First-principles data

Task: estimate the rev-vdW-DF2 result for the transition state for inward diffusion of F at NiSi(111) with mixed Ni/Si termination (axes b < a < c, the most weakly bound atom of an adsorbed layer of 5.2 F atoms/nm² (4 per cell), with the others left on the surface, between its most stable site on the surface and that up to 2.15 Å deep) (remark: a whole plane shifted sideways, so it may depend on the slab's size; the saddle leads to a state with another adatom moved).
Answer: vibrational wavenumber of F in the frozen host (lower of two modes normal to the path) 215 1/cm and higher of the two F vibrational frequencies perpendicular to the path (host atoms fixed) 535 1/cm

Q: What does r2SCAN+rVV10 on r2SCAN geometries give for magnesium interstitial in amorphous Na2Si2O5 (charge +2, mean over cells) (remark: not checked against measurements; a learned potential made the glass; a lower path may be missing)?
A: The barrier for 10 Å migration out of its deepest site is 2.78 eV.

Task: estimate the LC-ωPBE-D3(BJ)/SMD//B3LYP-D4 result for the aqueous cleavage of the Si-O bond of Si(OH)3-OB(OH)3⁻ (a cluster model of borosilicate glass) by two HF (3 further explicit waters, etchant at 1 mol/L, its parts already together, associative path) (remark: this method missed its lab check).
Answer: Gibbs free energy barrier at 25 °C (largest rise from the reactants or any preceding minimum) 61.6 kJ/mol and log10 of the Eyring rate constant per bond (s⁻¹) at 25 °C and 1 M preassociated etchant 2.0

Q: What does LC-ωPBE-D3(BJ)/SMD//B3LYP-D4 give for the aqueous oxidation of the Ge-Ge bond of GeH(OH)2-GeH3 (a cluster model of germanium) by H2O2 with NH3 (3 further explicit waters, etchant at 1 mol/L, its parts already together, multistep oxidation) (remark: this method missed its lab check; ωB97M-V's barriers for Ge and SiGe are far above those from measured etch rates)?
A: The Gibbs free energy barrier at 25 °C (largest rise from the reactants or any preceding minimum) is 136.1 kJ/mol and the log10 of the Eyring rate constant per bond (s⁻¹) at 25 °C and 1 M preassociated etchant is -11.1.

Q: What does DD-PBE0 on HSE06 geometries give for Fe on Ga's site next to O on N's site in wurtzite GaN in P63mc (charge +1, spin 5/2, about Cs symmetry, nucleus: Fe with 3 N at 1.94 Å and 1 O at 2.03 Å, part of the defect and with the most spin)?
A: The spin-up minus spin-down electron count in the atom's Voronoi cell is 4.081 electrons.

Task: estimate the DFT-HSE06 result for a Si dangling bond (backed by three Si, a centre of the Pb family) near the interface of SiO2 on biaxially strained Si0.75Ge0.25(110) (in-plane lattice constant of Si) (0.7 Å into the Si0.75Ge0.25 from interface 2, total charge 0, reaction: Si-H + HF → Si-F + H2) (remark: one path at one site in one model; an end point may not be fully relaxed; the products have a lower arrangement; not checked against measurements).
Answer: energy of the final configuration relative to an isolated uncharged passivated centre and one HF molecule in vacuum 0.80 eV

Task: estimate the LAK on r2SCAN geometries result for an O atom (bonded to 1 Ga and 3 Zn at 1.90 to 2.05 Å) in amorphous Ga-Zn mixed oxide with a molar Ga-to-Zn ratio of 1:1 (defect-free, quenched sample 5) (remark: such values missed their lab check; a learned potential made the glass).
Answer: ¹⁷O quadrupolar coupling constant C_Q 1.21 MHz

Task: estimate the PBEsol + Kubo-Greenwood result for Sb randomly substituted for Si in cubic CoSi2 in Fm-3m, #225 (2.9 per 100 lattice sites, or 4% of the Si sites, atoms at rest, averaged over directions) (remark: the extrapolation to zero broadening is over 20% unsure).
Answer: residual electrical resistivity 3.5 μΩ·cm and specific residual resistivity of the defects ρ_0/c 1.2 μΩ cm per % of sites